DFT results

Within r2SCAN+rVV10 shifted to the HSE06 gap, Na3ErCl6 (P21/c) is found to have a refractive index n (λ → ∞) of 1.68, a clamped-ion dielectric permittivity ε(∞) of 2.81, a refractive index at 589 nm of 1.70, a long-wavelength Δn of 0.007, a birefringence at 589 nm of 0.007 and an Abbe's number of 44.
Within hybrid DFT (HSE06), Gd₃Si₂O₈Br (No. 46) is found to have a calculated VBM–CBM gap of 5.66 eV.
Within DFT (r2SCAN), SrEr2O4 (Pnma) is found to have an elastic modulus c11 of 191 GPa, an elastic modulus c12 of 75.9 GPa, an elastic modulus c13 of 68.6 GPa, an elastic modulus c22 of 298 GPa, an elastic modulus c23 of 92.8 GPa and an elastic modulus c33 of 245 GPa.
Within r2SCAN+rVV10, Y₅Sb₃ (No. 193) is found to have a bulk modulus B_0 of 72 GPa.
SrCu₂Au₄ (No. 139) was studied in DFT (r2SCAN), where its volume equals 18.4 Å3/atom.
Mg₄Pd₅Pt₄ (No. 87) was studied in DFT (r2SCAN), where its 400–700 nm absorption cross section per volume of a sphere in water in the small-particle limit equals 17 μm²/μm³ and its 700–1350 nm absorption cross section per volume of a sphere in water in the small-particle limit equals 4.2 μm²/μm³.
Within DFT (r2SCAN), BaSrPdO₄ (No. 107) is found to have a real permittivity ε′ at 633 nm of 2.0 and an imaginary part of the dielectric constant at a wavelength of 633 nm of 2.7.
Within DFT (r2SCAN), Am4Se7S (P1) is found to have a ρλ along the worst axis of 43.2 ×10⁻¹⁶ Ω m² and a spin polarisation of the current of -45 %.